## wurtzite aluminium antimonide (P63mc, No. 186)
r2SCAN+rVV10 results
bulk over shear modulus: 1.82
longitudinal sound speed: 4.84 km/s
transverse sound speed: 2.73 km/s
mean sound speed: 3.03 km/s
Debye temperature: 293 K
minimum lattice thermal conductivity: 0.60 W/(m K)
experimental value: AlSb (F-43m): longitudinal speed of sound = 4.85 km/s (298 K), transverse speed of sound = 2.84 km/s, Debye temperature = 292 K (referred to 0 K)

## Zr3Se (P42/n, No. 86)
DFT-r2SCAN results
remark: metallic, and in good metals electrons carry most of the heat
bulk over shear modulus: 2.25
longitudinal sound speed: 5.21 km/s
transverse sound speed: 2.75 km/s
mean sound speed: 3.07 km/s
Debye temperature: 334 K
minimum lattice thermal conductivity: 0.79 W/(m K)

## Zr6AuBi2 (P-62m, No. 189)
DFT-r2SCAN results
remark: metallic, and in good metals electrons carry most of the heat
bulk over shear modulus: 2.04
longitudinal sound speed: 4.50 km/s
transverse sound speed: 2.45 km/s
mean sound speed: 2.73 km/s
Debye temperature: 286 K
minimum lattice thermal conductivity: 0.64 W/(m K)

## telluronevskite (Bi3TeSe2) (P-3m1, No. 164)
r2SCAN+rVV10 results
remark: metallic, and in good metals electrons carry most of the heat
bulk over shear modulus: 1.77
longitudinal sound speed: 2.73 km/s
transverse sound speed: 1.55 km/s
mean sound speed: 1.72 km/s
Debye temperature: 162 K
minimum lattice thermal conductivity: 0.32 W/(m K)

## LaCu2In2 (I4/mmm)
DFT-r2SCAN results
remark: metallic, and in good metals electrons carry most of the heat
bulk over shear modulus: 2.26
longitudinal sound speed: 4.07 km/s
transverse sound speed: 2.14 km/s
mean sound speed: 2.40 km/s
Debye temperature: 257 K
minimum lattice thermal conductivity: 0.60 W/(m K)

## TlPrP2S7 (P21/c)
r2SCAN+rVV10 results
bulk over shear modulus: 2.14
longitudinal sound speed: 3.49 km/s
transverse sound speed: 1.87 km/s
mean sound speed: 2.09 km/s
Debye temperature: 214 K
minimum lattice thermal conductivity: 0.48 W/(m K)

## TaNbMnB4 (Imm2, No. 44)
DFT-r2SCAN results
remark: metallic, and in good metals electrons carry most of the heat
bulk over shear modulus: 1.30
longitudinal sound speed: 7.69 km/s
transverse sound speed: 4.73 km/s
mean sound speed: 5.22 km/s
Debye temperature: 729 K
minimum lattice thermal conductivity: 2.1 W/(m K)

## CuZn3InS5 (P1, No. 1)
DFT-r2SCAN results
bulk over shear modulus: 2.39
longitudinal sound speed: 5.18 km/s
transverse sound speed: 2.69 km/s
mean sound speed: 3.01 km/s
Debye temperature: 329 K
minimum lattice thermal conductivity: 0.79 W/(m K)

## K2SnCl4·H2O (Pnma, No. 62)
DFT-r2SCAN results
bulk over shear modulus: 1.72
longitudinal sound speed: 3.05 km/s
transverse sound speed: 1.74 km/s
mean sound speed: 1.94 km/s
Debye temperature: 203 K
minimum lattice thermal conductivity: 0.45 W/(m K)

## Ba3MgIr2O9 (P-3m1)
DFT-r2SCAN results
remark: metallic, and in good metals electrons carry most of the heat
bulk over shear modulus: 1.81
longitudinal sound speed: 5.66 km/s
transverse sound speed: 3.20 km/s
mean sound speed: 3.55 km/s
Debye temperature: 448 K
minimum lattice thermal conductivity: 1.2 W/(m K)

## Fe2Ti3V(PO4)6 (P1, No. 1)
r2SCAN+U results
bulk over shear modulus: 2.62
longitudinal sound speed: 8.01 km/s
transverse sound speed: 4.03 km/s
mean sound speed: 4.52 km/s
Debye temperature: 583 K
minimum lattice thermal conductivity: 1.7 W/(m K)

## Rh2AuAl3 (P4/mmm, No. 123)
DFT-r2SCAN results
remark: metallic, and in good metals electrons carry most of the heat
bulk over shear modulus: 2.48
longitudinal sound speed: 5.46 km/s
transverse sound speed: 2.80 km/s
mean sound speed: 3.13 km/s
Debye temperature: 386 K
minimum lattice thermal conductivity: 1.1 W/(m K)